{"compound": "ZB gallium monoarsenide", "system": "Rh at an interstitial site (Rh_i), charge -1", "method": "r2SCAN", "Bader charge on a single As atom at 4.6 Å from the defect centre [e]": -0.65}